Br$_2$ on bare alpha-Al$_2$O$_3$(0001), associative (non-dissociative) adsorption at 0.73 nm⁻²
functional: r2SCAN+rVV10
d$_{min}$(Br_ads-Al_surf): 2.51 Å
largest adsorption-induced change in Br-Br bond length: 0.076 Å